DFT results

Formula & System & Functional & Remark & Result \\
\hline
HfO$_{2}$($\bar{1}$11) (monoclinic, hydroxylated, 2.3 terminal OH nm⁻² + 2.3 bridging OH nm⁻²) & Cl atom (in Cl3Zr; bonded to Zr) of the adsorbed product of the step O-H* + ZrCl4 → O-ZrCl3* + HCl, coverage 0.76 × 10¹⁴ cm⁻² & HSE06 ΔSCF on r²SCAN+rVV10 geometries & its lab check passed, but had no case like this; the product may have lower forms & Cl 2p3/2 XPS peak position on a binding-energy scale zeroed at the adsorbate-free surface's vacuum level and calibrated with one measured line 203.77 eV \\
bare (110) face of RuAl & Cl atom (bonded to Al and 2 Ru of the surface) of reacted AlMeCl2 (split into CH3AlCl (on Ru) and Cl (on Al and Ru)), coverage 1.00 × 10¹⁴ cm⁻² & RPBE ΔSCF on r²SCAN+rVV10 geometries & its lab check passed, but had no case like this; other products may be lower & Cl 2p3/2 binding energy (referenced to the Fermi level, calibrated to one measured line) 198.91 eV \\
GaAs(110), with one OH on each top Ga and one H on each top As & Cl atom (in ClMoO2; bonded to Mo) of the adsorbed product of the step O-H* + MoO2Cl2 → O-MoO2Cl* + HCl, coverage 0.74 per nm² & r²SCAN ΔSCF on r²SCAN+rVV10 geometries & its lab check passed, but had no case like this; the surface is metastable, as it has a lower form; the product may have lower forms; less sure, as electrons probably drifted into a level that the hole pulls down & Cl 2p3/2 XPS peak position on a binding-energy scale zeroed at the adsorbate-free surface's vacuum level and calibrated with one measured line 204.51 eV \\
bare amorphous InGaZnO4 & Cl atom (bonded to Ga of the surface) of reacted Si2Cl6 (split into Cl5Si2 (on O and Zn) and Cl (on Ga)), coverage 0.86 per nm² & PBEsol ΔSCF on r²SCAN+rVV10 geometries & its lab check passed, but had no case like this; one small patch, and a learned potential made the glass; other products may be lower & Cl 2p3/2 XPS peak position on a binding-energy scale zeroed at the adsorbate-free surface's vacuum level and calibrated with one measured line 204.64 eV \\